formula, space group, system, theory, result
(AgₓCu₁₋ₓ)₂ZnSnS₄ (x = 0.1), #121, random mixed crystal, DFT-r2SCAN, mixing enthalpy ΔH_mix 2.8 meV atom⁻¹; regular solution parameter Ω 0.124 eV per shared site; density 4.63 g cm⁻³; departure of the cell volume from Vegard's law (positive if larger) -0.1 %
Hf(S₁₋ₓTeₓ)₂ (x = 0.2595), #164, random mixed crystal, r2SCAN+rVV10, mixing enthalpy ΔH_mix 19.9 meV atom⁻¹; regular solution parameter Ω 0.156 eV per shared site; density 6.38 g cm⁻³; departure of the cell volume from Vegard's law (positive if larger) 4.0 %
V0.75Fe1.25O3, R-3c, random alloy, r2SCAN+U, mixing enthalpy ΔH_mix 3.1 meV atom⁻¹; regular solution parameter Ω 0.033 eV per shared site; density 5.11 g cm⁻³; departure of the cell volume from Vegard's law (positive if larger) 0.0 %
Ba₂Ta₇.₅Nb₇.₅O₃₂, #148, random mixed crystal, DFT-r2SCAN, mixing enthalpy ΔH_mix -5.0 meV atom⁻¹; regular solution parameter Ω -0.065 eV per shared site; net spin magnetic moment per atom 0.02 Bohr magnetons per atom; density 7.52 g cm⁻³; departure of the cell volume from Vegard's law (positive if larger) 0.2 %
Al₃InC₃, #166, random mixed crystal, DFT-r2SCAN, mixing enthalpy ΔH_mix 73.2 meV atom⁻¹; regular solution parameter Ω 0.683 eV per shared site; density 4.31 g cm⁻³; departure of the cell volume from Vegard's law (positive if larger) 0.4 %
Cu₃As₀.₆₂₅Sb₀.₃₇₅Se₄, #121, random mixed crystal, DFT-r2SCAN, mixing enthalpy ΔH_mix 1.4 meV atom⁻¹; regular solution parameter Ω 0.048 eV per shared site; density 5.69 g cm⁻³; departure of the cell volume from Vegard's law (positive if larger) 0.0 %
(TaₓV₁₋ₓ)₂O₅ (x = 0.625), #15, random mixed crystal, DFT-r2SCAN, mixing enthalpy ΔH_mix 21.1 meV atom⁻¹; regular solution parameter Ω 0.316 eV per shared site; density 7.20 g cm⁻³; departure of the cell volume from Vegard's law (positive if larger) 0.5 %
Ni0.746Al0.254, Fm-3m, random alloy, DFT-r2SCAN, mixing enthalpy ΔH_mix -294.6 meV atom⁻¹; regular solution parameter Ω -1.555 eV per shared site; net spin magnetic moment per atom 0.24 Bohr magnetons per atom; density 7.54 g cm⁻³; departure of the cell volume from Vegard's law (positive if larger) -5.1 %
HfₓSc₁₋ₓB₂ (x = 0.75), #191, random mixed crystal, DFT-r2SCAN, mixing enthalpy ΔH_mix -19.7 meV atom⁻¹; regular solution parameter Ω -0.315 eV per shared site; density 9.32 g cm⁻³; departure of the cell volume from Vegard's law (positive if larger) -0.2 %
GeₓSr₁₋ₓTe (x = 0.486), #225, random mixed crystal, r2SCAN+rVV10, mixing enthalpy ΔH_mix 79.0 meV atom⁻¹; regular solution parameter Ω 0.632 eV per shared site; density 5.21 g cm⁻³; departure of the cell volume from Vegard's law (positive if larger) 5.3 %
Ni₁₋ₓPdₓ (x = 0.508), #225, random mixed crystal, DFT-r2SCAN, mixing enthalpy ΔH_mix 31.8 meV atom⁻¹; regular solution parameter Ω 0.127 eV per shared site; net spin magnetic moment per atom 0.58 Bohr magnetons per atom; density 10.55 g cm⁻³; departure of the cell volume from Vegard's law (positive if larger) 3.2 %
HfRh₁₋ₓCoₓ (x = 0.5), #221, random mixed crystal, DFT-r2SCAN, mixing enthalpy ΔH_mix 1.5 meV atom⁻¹; regular solution parameter Ω 0.012 eV per shared site; net spin magnetic moment per atom 0.39 Bohr magnetons per atom; density 12.93 g cm⁻³; departure of the cell volume from Vegard's law (positive if larger) 0.6 %
CaAu0.25Cu0.75In2, Cmcm, random alloy, DFT-r2SCAN, mixing enthalpy ΔH_mix 2.5 meV atom⁻¹; regular solution parameter Ω 0.053 eV per shared site; density 6.76 g cm⁻³; departure of the cell volume from Vegard's law (positive if larger) 0.1 %
TiₓZr₁₋ₓC (x = 0.233), #225, random mixed crystal, DFT-r2SCAN, mixing enthalpy ΔH_mix 53.7 meV atom⁻¹; regular solution parameter Ω 0.600 eV per shared site; density 6.22 g cm⁻³; departure of the cell volume from Vegard's law (positive if larger) 0.8 %
(GaₓAl₁₋ₓ)₂Se₃ (x = 0.95), #9, random mixed crystal, DFT-r2SCAN, mixing enthalpy ΔH_mix 0.3 meV atom⁻¹; regular solution parameter Ω 0.016 eV per shared site; density 4.91 g cm⁻³; departure of the cell volume from Vegard's law (positive if larger) -0.3 %
SrTiₓRu₁₋ₓO₃ (x = 0.75), #221, random mixed crystal, DFT-r2SCAN, mixing enthalpy ΔH_mix -13.2 meV atom⁻¹; regular solution parameter Ω -0.352 eV per shared site; net spin magnetic moment per atom 0.10 Bohr magnetons per atom; density 5.46 g cm⁻³; departure of the cell volume from Vegard's law (positive if larger) -0.3 %